Simulation summary

Calculations on a P212121 BaSiO3 (001)/I41/amd SrCu2O2 (100) heterostructure with r²SCAN+rVV10 with HSE06 band edges yield a VBM of BaSiO3 relative to SrCu2O2 of -2.73 eV and a CBM of BaSiO3 relative to SrCu2O2 of 0.64 eV.
Calculations on P63/mmc Sr(0001) on Pnma Ni2Si(101) with r²SCAN+rVV10 yield a work of separation W_sep of 2.29 J/m2, a shortest interfacial contact distance of 2.70 Å and a work function of Sr minus that of Ni2Si of -2.19 eV.
Calculations on an a-Ge0.6Sc0.4O1.8 gate dielectric on GaN with r²SCAN with hybrid band edges (remark: a learned potential made the glass) yield a valence band offset (VBO, barrier for holes from GaN into Ge0.6Sc0.4O1.8) of 1.396 eV.
With r²SCAN+rVV10, we obtain for NiAl (110) in contact with MgB-ended MgB2 (10−14) (aluminium diboride type) a work of separation W_sep of 2.34 J/m2, a work of adhesion (capped at twice the metal surface energy) of 2.34 J/m2, a contact angle of 80 degrees and an interface distance d_int of 1.71 Å.
With r²SCAN+rVV10, we obtain for RuAl (110) in contact with TaSi2 (0001) (C40 type) (remark: this method failed its lab check) a work of separation W_sep of 4.83 J/m2, a work of adhesion (capped at twice the metal surface energy) of 4.83 J/m2 and a contact angle of 38 degrees.
With r²SCAN+rVV10, we obtain for Pnma Co2Si (001) on top of Pnma Ca2Si (001) a shortest interfacial contact distance of 2.29 Å and an interface dipole potential of 2.20 eV.
With r²SCAN+rVV10 with dielectric-dependent hybrid r²SCAN band edges, we obtain for a F-43m ZnSe (100)/F-43m AlAs (100) heterostructure, lattice match 2 a VBM of ZnSe relative to AlAs of -0.23 eV. Measurements on the interface of AlAs with ZnSe find a valence band offset of 0.2 eV (in size, (001) face, Se-rich interface).
Calculations on P-3m1 Ni2In3 (10-10) on top of F-43m ZnSe (110) with r²SCAN+rVV10 (remark: this method failed a lab check: work of separation) yield a work of separation W_sep of 0.89 J/m2.